First-principles data

PBEsol ΔSCF on r2SCAN+rVV10 geometries gives a surface As atom (bonded to H and 3 Ga; 0.4 Å below the adsorbate-free surface's top heavy atom) beside the adsorbed product of the step H2S → SH* + H* (H2S dissociates at a bond to H) on bare GaAs(110) (coverage 0.74 per nm²) (remark: its lab check passed, but had no case like this; the product may have lower forms) a core-level As 3d5/2 binding-energy shift (relative to the substrate's own line) of 0.54 eV.